With PET-OMat-S (machine-learned potential), we obtain for TaNbMoP3 (P3m1) a lowest optical phonon at the zone centre (negative if imaginary) of 136.4 cm⁻¹.